compound; case; functional; remark; shortest adsorbate-to-substrate Ru–Al bond distance [Å]; shortest adsorbate-to-substrate Cl–Al bond distance [Å]; longest Ru-Cl bond length in the adsorbate [Å]
RuCl4(ads) on RuAl(100) (Al-term., 2.8 CH3CH(CH2)CH3/nm² preadsorbed); surface cell area 1.07 nm²; rev-vdW-DF2; the layer rearranges into a higher form than its reference, and a lower one may exist; 2.34; 2.27; 2.41